How well do first-principles methods describe CsK2Sb (Fm-3m)?

Lattice constant a. Calculations give 8.685 Å with HSE06, 8.554 Å with PBEsol and 8.647 Å with r2SCAN. In the lab it is 8.61 Å (DO3 type, cubic).

Band gap. Calculations give 1.63 eV with HSE06 with spin-orbit coupling, 1.86 eV with GW (G₀W₀@PBE), 1.05 eV with PBEsol, 0.78 eV with LDA, 2.99 eV with GLLB-SC, 0.84 eV with BEEF-vdW, 1.62 eV with HSE06, 1.57 eV with r2SCAN, 1.51 eV with GW (G₀W₀@LDA), 0.86 eV with PBE, 0.91 eV with LDA (VWN), 1.33 eV with TM, 2.07 eV with G0W0 with spin-orbit coupling and 2.23 eV with GW (G₀W₀@r2SCAN). Experiment gives 1.0 eV (cubic, p-type photocathode).